Computed values

## Br2Cl4Cs2Ir (space group I4/mmm), (100)-oriented surface, thickness t = 7.4 Å
r2SCAN meta-GGA results
magnetic moment per atom: 0.1 Bohr magnetons per atom

## Fe2Co3Ga (space group P-3m1), (10-10) surface, 10.3 Å film
r2SCAN meta-GGA results
magnetic moment per atom: 1.7 Bohr magnetons per atom

## CoFCl (space group P21/m), sheet, 2 layers
HSE06 hybrid DFT results
magnetic moment per atom: 1.0 Bohr magnetons per atom

## L12 Sn3U, (111)-oriented surface, thickness t = 5.2 Å
DFT-LDA results
remark: not the ground state; doubtful
magnetic moment per atom: 0.6 Bohr magnetons per atom

## NiO6RuSr (space group P312)
HSE06 hybrid DFT results
magnetic moment per atom: 0.2 Bohr magnetons per atom

## CuNiO2 (space group C2/m), (100) surface, 12.1 Å film
DFT-LDA results
magnetic moment per atom: 0.3 Bohr magnetons per atom

## Co2Fe6Pt (space group Immm)
GGA-PBEsol results
magnetic moment per atom: 2.2 Bohr magnetons per atom

## UCu2Ge2 (space group I4/mmm)
BEEF-vdW results
magnetic moment per atom: 0.5 Bohr magnetons per atom
experimental value: saturation moment per atom 0.176 μB

## TiVAl2 (space group I4/mmm), (100) surface, 5.8 Å film
r2SCAN+SOC results
remark: doubtful
magnetic moment per atom: 0.1 Bohr magnetons per atom

## Sr2FeAuO6 (space group R-3), (11-20) surface, 8.4 Å film
GGA-PBEsol results
remark: not the ground state
magnetic moment per atom: 0.3 Bohr magnetons per atom

## Co3Ni4V (space group I4/mmm), (100)-oriented surface, thickness t = 8.6 Å
BEEF-vdW results
remark: doubtful
magnetic moment per atom: 0.7 Bohr magnetons per atom

## EuFe2P2 (space group I4/mmm), (101) surface, 7.1 Å film
GGA-PBEsol results
magnetic moment per atom: 1.5 Bohr magnetons per atom

## NbVCo2 (space group P4/mmm)
HSE06 hybrid DFT results
magnetic moment per atom: 0.8 Bohr magnetons per atom

## MoO4Zr (space group I41/amd), (110)-oriented surface, thickness t = 7.0 Å
TM results
magnetic moment per atom: 0.3 Bohr magnetons per atom

## O4SmV (space group I41/a)
HSE06 hybrid DFT results
magnetic moment per atom: 0.8 Bohr magnetons per atom

## OPrSbZn (space group P4/nmm), (101)-oriented surface, thickness t = 3.7 Å
HSE06 hybrid DFT results
magnetic moment per atom: 0.5 Bohr magnetons per atom

## Cu4Ga2ScTi (space group P4/mmm)
GGA-PBEsol results
magnetic moment per atom: 0.1 Bohr magnetons per atom

## Fe2MnNi (space group P-6m2), (11-20)-oriented surface, thickness t = 3.7 Å
r2SCAN meta-GGA results
magnetic moment per atom: 2.7 Bohr magnetons per atom

## CoNiRu (space group C2/m), (100)-oriented surface, thickness t = 5.2 Å
SOGGA results
magnetic moment per atom: 0.5 Bohr magnetons per atom

## Li3O4U (space group I4/mmm), (100)-oriented surface, thickness t = 6.7 Å
PBEsol+U results
magnetic moment per atom: 0.1 Bohr magnetons per atom

## MnO5Se2 (space group C2/c), (001)-oriented surface, thickness t = 12.7 Å
HSE06 hybrid DFT results
magnetic moment per atom: 0.6 Bohr magnetons per atom

## IrNi3Rh3W (space group P-4m2)
r2SCAN meta-GGA results
magnetic moment per atom: 0.4 Bohr magnetons per atom

## F3KMn, (100)-oriented slab, roughly 9 Å in thickness, outermost F sites occupied by H
HSE06 hybrid DFT results
magnetic moment per atom: 1.0 Bohr magnetons per atom

## B3FeMn (space group Cmcm), (001)-oriented surface, thickness t = 8.8 Å
HSE06 hybrid DFT results
magnetic moment per atom: 1.0 Bohr magnetons per atom